## CrGe₂ [No. 69]
vdW-DF3-opt1 results
volume per atom: 13.6 Å^3/atom